Calculated properties

We ran MS0 on the (11-20) surface of Cd1 Ga4 S1 Sb4 in R3m (8.6 Å film) (remark: doubtful: it includes the strain energy of another functional's geometry) and found that its surface formation energy is 0.5 J m⁻². We ran r2SCAN+rVV10 on the (1 1 0) surface of Al5 Co4 Cu1 in P4/mmm (8.0 Å film) (remark: doubtful: it includes the strain energy of another functional's geometry) and found that its surface formation energy is 2.4 J m⁻². We ran LDA on the (110) surface of AgZn4 in C2/m (10.5 Å film) (remark: doubtful: it includes the strain energy of another functional's geometry) and found that its surface formation energy is 1.5 J m⁻². We ran PBEsol on the (0 0 1) surface of Ag1 S2 Y1 in P-421m (4.1 Å film) and found that its surface formation energy is 0.4 J m⁻². We ran HSE06 on the (0 1 0) surface of Ag2 Se3 Sn1 in Imm2 (6.3 Å film) (remark: doubtful: it includes the strain energy of another functional's geometry) and found that its surface formation energy is 0.2 J m⁻². When the (0001) surface of Ag6 Au8 Pt1 in R-3 (11.6 Å film) is calculated with HSE06 (remark: doubtful: it includes the strain energy of another functional's geometry), the surface formation energy is 0.9 J m⁻². We ran BEEF-vdW on the (0 1 0) surface of Co1 Ge4 Ni1 Ru2 in Cm (9.3 Å film) (remark: doubtful: it includes the strain energy of another functional's geometry) and found that its surface formation energy is 1.5 J m⁻². We ran PBEsol on the (1 1 0) surface of Nb1 Pd1 Ti2 in P4/mmm (6.7 Å film) and found that its surface formation energy is 2.2 J m⁻². We ran WC on the (0 0 1) surface of Ni3 Rh2 in Immm (12.8 Å film) (remark: doubtful: it includes the strain energy of another functional's geometry) and found that its surface formation energy is 2.7 J m⁻². When the (1 0 1) surface of O6 Ru2 Zn1 in P42/mnm (8.1 Å film) is calculated with TM (remark: doubtful: it includes the strain energy of another functional's geometry), the surface formation energy is 1.4 J m⁻². When the (0 0 1) surface of Ag1 In1 Sn3 in C2/m (5.8 Å film) is calculated with HISS (remark: doubtful: it includes the strain energy of another functional's geometry), the surface formation energy is 0.4 J m⁻². We ran HSE06 on the (001) surface of BiAlTe3 in P21/m (21.4 Å film) and found that its surface formation energy is 0.3 J m⁻².